DFT results

| crystal | symmetry | theory | result |
|---|---|---|---|
| Ni₂Pd₃Pt₃ | Immm | DFT (r2SCAN) | DOS at EF 0.77 per eV per atom |
| K₃Sm₂AcTe₆ | C2/m | r2SCAN+rVV10 | E(VB) − E(VB−1) 0.00 eV |